Computed values

## In₂Se [No. 11]
HSE06 results
calculated band-gap energy: 0.00 eV

## LiBa₅Nb₄O₁₅ [No. 166], Sb-on-Nb substitution (Sb_Nb) (3-fold site), 1 out of 4
PBEsol results
substitution energy: 5.04 eV